Crystal; Space group; Functional; Result
TaMn2Na3Se6; C2/m; r2SCAN shifted to the HSE06 gap; "long-wavelength index of refraction 3.00; ion-clamped dielectric constant 9.02; refractive index n (λ = 589 nm) 2.78; Δn (long-wavelength limit) 0.565; Δn(589 nm) 0.307; direct absorption edge (α = 1 μm⁻¹) 1.21 eV"
ZnLa; Pnma; r2SCAN; "principal EFG component V_zz at the La site 9.49 ×10²¹ V/m²; η of the EFG at La 0.71; La quadrupolar coupling magnitude 47.3 MHz; La NQR frequency ν_NQR (highest line) 9.58 MHz; principal EFG component V_zz at the Zn site 5.80 ×10²¹ V/m²; η of the EFG at Zn 0.35"
monoclinic Y2O3; -; r2SCAN; "density of states effective mass for electrons 1.3 m₀; conduction band effective density of states N_c at 300 K 3.6e+19 cm⁻³; ΔE to next CB 0.63 eV; effective hole mass 3.2 m₀; DOS effective mass m*_DOS (holes) 3.8 m₀; N_v at 300 K 1.9e+20 cm⁻³"
Pd3RhBa6; P21/c; r2SCAN; "Ba 5d partial density of states at the Fermi level per eV per Ba atom 0.64; Rh 4d partial density of states at the Fermi level per eV per Rh atom 0.15; Pd 4d partial density of states at the Fermi level per eV per Pd atom 0.066"